Within HSE06 on r²SCAN geometries, a Ga atom (neighbours O at 1.84, 1.85, 1.86 and 1.88 Å; nearest metal Zn at 3.12 Å; 4.6 Å from the defect) at an O vacancy (charge +1; the missing O was bonded to 1 In and 3 Zn; nearest metals Zn at 1.9 Å, Zn at 2.0 Å, In at 2.2 Å, Zn at 2.4 Å and Ga at 3.4 Å) in amorphous InGaZnO4 (remark: a learned potential made the glass; it may ionize in a larger cell; this form is never the stable one in HSE06) is found to have a net s spin on the atom (in its PAW sphere) of 0.007 electrons, a net p spin on the atom (in its PAW sphere) of 0.004 electrons and a net d spin on the atom (in its PAW sphere) of 0.000 electrons.